| Crystal | Symmetry | Case | lab value | Functional | Remark | Result |
|---|---|---|---|---|---|---|
| CsCl-type nickel monoaluminide | - | - | a = 2.88 Å (CsCl type, 298 K), density = 5.86 g/cm³ | DFT (PBEsol) | - | lattice constant a 2.862 Å; density 6.067 g/cm³; mean distance to the nearest neighbour 2.479 Å; mean distance from Ni to its 8 nearest neighbours 2.479 Å |
| monoclinic Cd2O8SSe | Pm | substitutional bismuth on the cadmium site (BiCd) (site 2 of 2), substitution level 1/4 | - | DFT (PBEsol) | doubtful: it includes the strain energy of another functional's geometry | substitution energy 1.36 eV |
| Ga5AlP6 | P3m1 | Zn substituting for Ga (site 3 of 5), 1 in 15 | - | DFT (PBEsol) | - | lattice constant a 3.827 Å; lattice constant c 19.00 Å; mean distance from the doped site to its 4 nearest neighbours 2.343 Å; change in volume per atom -0.247 % |
| LiMgPdSn-type CoFeMnSi | - | neutral antisite cobalt on the silicon sublattice (CoSi), pure-element reservoirs, 32-atom supercell | - | DFT-LDA | - | defect formation energy 1.96 eV |
| tetragonal IrNa4O4 | I4/m | (001) facet, 4.7 Å thick film | - | DFT (PBEsol) | - | surface energy 0.50 J/m² |
| orthorhombic Co2RuSi3V3 | Imm2 | - | - | MACE-MPA-0 (machine-learned potential) | - | volume 14.4 Å³ per atom |
| ordered W0.5Mo0.5S2 | - | nanosheet | - | HSE06 hybrid DFT | - | computed widest gap near the Fermi level 2.370 eV; computed gap between filled and empty levels 2.370 eV |
| orthorhombic ordered MnSe0.75Te0.25 | Amm2 | nanosheet, 1 monolayer | - | PBE+D3(BJ) | - | net moment 0.70 μB per atom |
| monoclinic N6NbTa5 | Pm | neutral nitrogen-site vacancy (VN) (site 6 of 6), 24 atoms/cell | - | r2SCAN meta-GGA | - | density of states within about 0.4 eV of the Fermi level 0.213 states/eV per atom |
| A15 Mo3Os | Pm-3n | neutral antisite osmium on the molybdenum sublattice (OsMo), 32 atoms/cell | - | DFT (PBEsol) | - | density of states within about 0.4 eV of the Fermi level 0.952 states/eV per atom |
| Ni2AgSn | Fm-3m | (110) surface, 8.6 Å film | - | BLYP | - | density of states within about 0.2 eV of the Fermi level 0.589 states/eV per atom |
| hexagonal Se4TiW | P-6m2 | - | - | r²SCAN+rVV10 | - | volume 21.4 Å³ per atom |